Calculated properties

With HSE06-D3(BJ)//r2SCAN+rVV10, we obtain for the reaction Zn-O-H* + AlMe3 → Zn-O-AlMe2* + CH4 (next cycle's ligand exchange; following O-H* + ZnMe2 → O-ZnMe* + CH4 and then O-ZnMe* + H2O → O-Zn(OH)* + CH4; the grafted Zn is bonded to one O and one OH of the surface) on (101) surface of α-cristobalite SiO2 with 4.9 Q³ silanols per nm² (calculated in a cell of 1.63 square nanometers) (remark: r2SCAN+rVV10 missed its lab check on barriers) an E_act (adsorbed reactants → TS) of 1.15 eV, a barrier height measured from the separated reactants of -0.66 eV and an E(TS) − E(adsorbed products) of 1.33 eV. With HSE06-D3(BJ)//r2SCAN+rVV10, we obtain for the etch step (*Si)3SiH + Br(g) → (*Si)3Si• + HBr(g) (Br• taking H) on Si(111) with a single hydrogen atom chemisorbed on each first-layer silicon atom (computational cell spanning 1.15 nm² in the surface plane) (remark: this method missed its lab check on barriers; a barrierless path may exist; semilocal DFT tends to lower or remove radicals' barriers; the saddle may be that of another motion) an activation energy Ea referenced to the path's starting point of 0.00 eV.